Simulation summary

We ran r²SCAN+rVV10 on Sr substituting for K in K2H2FeOF5 [C2/c] (1 in 8) and found that its substitution energy is -2.82 eV.

We ran r2SCAN on the (11-20) facet of ordered Ta2Ga0.5Al0.5C [P-6m2, No. 187] (6.2 Å film) and found that its surface energy is 2.81 J m⁻².

When the (100) facet of In2TiO3 [Pnma, No. 62] (6.0 Å film) is calculated with r2SCAN, the surface energy is 0.33 J m⁻².

We ran r2SCAN on Ca3Mg2Al7 [C2/m] and found that its calculated band gap E_g is 0.00 eV.

We ran WC on a substitutional selenium impurity at the sulfur site (Se(S)) (6-fold site) in BaHfS3 [Cmmm, No. 65] (1 in 18) (remark: doubtful: it includes the strain energy of another functional's geometry) and found that its substitution energy is 0.56 eV.

We ran HSE06 on a neutral thallium vacancy (V(Tl)) in Tl3TaS3Se [R3m, No. 160] (32-atom cell) and found that its calculated largest spacing between adjacent energy levels near the Fermi level is 2.941 eV and its calculated E_LUMO − E_HOMO is 0.000 eV.

When a substitutional manganese impurity at the niobium site (Mn(Nb)) in HfNb2Mo3 [P4/mmm, No. 123] (1 in 8) is calculated with r2SCAN, the DOS within ~0.4 eV of E_F is 0.897 states/eV per atom.

We ran HSE06 on MgCd2Te3 [Cc, No. 9] and found that its calculated band gap E_g is 2.08 eV.

When a substitutional germanium impurity at the vanadium site (Ge(V)) in high-pressure δ-V2O5 (1 in 8) is calculated with r2SCAN, the cell parameter a is 11.98 Å, the b-axis length is 4.620 Å, the unit-cell edge length c is 5.288 Å, the mean distance between the dopant and its 3 nearest neighbours is 1.863 Å and the ΔV/V (per-atom volumes) is -0.251 %.

When the (110) facet of beta-PbO2 [P4_2/mnm, No. 136] (10.6 Å film) is calculated with r2SCAN, the valence band maximum below the vacuum level is 7.46 eV.

When Pt9AuCu2 [P4/mmm, No. 123] is calculated with optPBE-vdW, the DOS within ~0.4 eV of E_F is 0.959 states/eV per atom.

When Hf3Ta4C7 [P-1, No. 2] is calculated with r²SCAN+rVV10, the DOS within ~0.4 eV of E_F is 0.255 states/eV per atom.

When the (110) facet of Sc3MnNi2 [P4/mmm, No. 123] (6.6 Å film) is calculated with r2SCAN, the average distance from each atom to its closest neighbor is 2.657 Å, the separation of the film's two opposite outermost atomic planes is 4.514 Å and the minimum nearest-neighbour distance is 2.511 Å.

When the (100) facet of TbNi2B2C [I4/mmm, No. 139] (5.2 Å film) is calculated with HSE12, the work function Φ is 3.76 eV.

When ordered Hf0.5Ti0.5Pd2 [Cmmm, No. 65] is calculated with BEEF-vdW, the atomic volume is 16.7 Å³ per atom.

We ran HSE12s+SOC on the (100) facet of YNi2Al2 [I4/mmm, No. 139] (7.9 Å film) and found that its calculated band gap E_g is 0.00 eV.

When a neutral selenium vacancy (V(Se)) in Sc3Bi2Se [C2/m, No. 12] (36-atom cell) is calculated with r2SCAN, the DOS within ~0.4 eV of E_F is 0.453 states/eV per atom.

We ran r²SCAN+rVV10 on the (010) surface of ScTeSe [Cmcm] (7.2 Å film) and found that its work function Φ is 6.19 eV.

When the (100) facet of MoRh2 [Pnma, No. 62] (4.7 Å film) is calculated with BEEF-vdW (remark: doubtful: it includes the strain energy of another functional's geometry), the surface energy is 2.47 J m⁻².

We ran r2SCAN on the (11-20) facet of CaHgO2 [R-3m, No. 166] (7.1 Å film) and found that its E_vac − E_CBM is 2.29 eV.

We ran HSE06 on Sr2Pd3ZnAlGa3 [Cm] and found that its calculated band gap E_g is 0.00 eV.

When a neutral cobalt vacancy (V(Co)) in FeCoSn4 [I422, No. 97] (24-atom cell) is calculated with BEEF-vdW, the DOS within ~0.4 eV of E_F is 0.669 states/eV per atom, the spin polarization around the Fermi energy is -31.08 %, the net μ_spin per cell is 9.524 μB and the maximum local spin moment is 2.196 μB.

We ran PBEsol on a substitutional lead impurity at the bismuth site (Pb(Bi)) in LiGeBiTe3 [P3m1, No. 156] (1 in 4) and found that its substitution energy is 0.07 eV.

We ran r2SCAN on Rb2CaSn [Cmcm] and found that its ρ_calc is 2.626 g/cm^3, its average distance from each atom to its closest neighbor is 3.519 Å, its cell parameter a is 11.74 Å, its b-axis length is 9.520 Å, its unit-cell edge length c is 7.463 Å and its mean Ca–neighbor distance (2 nearest neighbors) is 3.100 Å.